{"formula": "(0001)-oriented Sc₃S₂ surface", "sg": "R3̄c", "case": "t_film = 8.8 Å", "xc": "HSE06 hybrid DFT", "density of states within about 0.2 eV of the Fermi level [states/eV per atom]": 0.806}
{"formula": "Y₃CuAl₅", "case": "(101̄0)-oriented film, roughly 12 angstroms thick, using the ordered phase's crystallographic axes, outermost yttrium atoms replaced by lanthanum", "xc": "DFT (PBEsol)", "density of states within about 0.2 eV of the Fermi level [states/eV per atom]": 0.603}
{"formula": "(101̄0)-oriented Ca₆PdBi₂ surface", "sg": "P6̄2m", "case": "t_film = 7.2 Å", "xc": "optB88-vdW", "density of states within about 0.2 eV of the Fermi level [states/eV per atom]": 0.550}
{"formula": "CaCu₂GaGe", "sg": "Imm2", "xc": "optB88-vdW", "density of states within about 0.2 eV of the Fermi level [states/eV per atom]": 0.385}
{"formula": "CaMnSb₂", "sg": "P4/nmm", "xc": "HSE06 hybrid DFT", "remark": "not the ground state", "density of states within about 0.2 eV of the Fermi level [states/eV per atom]": 0.325, "spin polarisation near the Fermi level [%]": 0.41, "largest spin moment on one atom [μB]": 4.285}
{"formula": "Ca₅PdAu₄", "sg": "P4/mmm", "xc": "vdW-DF3-opt1", "remark": "doubtful", "density of states within about 0.2 eV of the Fermi level [states/eV per atom]": 0.608}
{"formula": "Ag5Cu3", "sg": "R3m", "xc": "DFT (PBEsol)", "density of states within about 0.2 eV of the Fermi level [states/eV per atom]": 0.279, "shear modulus (Hill average) [GPa]": 36.94, "Young's modulus (Hill average) [GPa]": 101.3, "elastic constant C11 [GPa]": 192.1, "elastic constant C12 [GPa]": 107.1, "elastic constant C13 [GPa]": 94.96}
{"formula": "(100)-oriented SrZnRhSn₂ surface", "sg": "P4/nmm", "case": "t_film = 4.6 Å", "xc": "r2SCAN meta-GGA", "remark": "doubtful", "density of states within about 0.2 eV of the Fermi level [states/eV per atom]": 0.473}
{"formula": "Nb2V2C3", "sg": "C2/m", "xc": "r2SCAN+SOC", "density of states within about 0.2 eV of the Fermi level [states/eV per atom]": 0.499}
{"formula": "(112̄0)-oriented CoPt₂Ni surface", "sg": "R3̄m", "case": "t_film = 8.0 Å", "xc": "vdW-DF-cx", "density of states within about 0.2 eV of the Fermi level [states/eV per atom]": 1.367, "spin polarisation near the Fermi level [%]": -59.70, "largest spin moment on one atom [μB]": 2.078}
{"formula": "(112̄0)-oriented Mo₃MnAl₂C₂ surface", "sg": "P3m1", "case": "t_film = 4.4 Å", "xc": "HSE06 hybrid DFT", "density of states within about 0.2 eV of the Fermi level [states/eV per atom]": 0.308, "spin polarisation near the Fermi level [%]": -11.91, "largest spin moment on one atom [μB]": 3.387}
{"formula": "HfPtSi", "sg": "P21/m", "case": "(010) surface, 3.9 Å film", "xc": "r2SCAN meta-GGA", "density of states within about 0.2 eV of the Fermi level [states/eV per atom]": 0.418}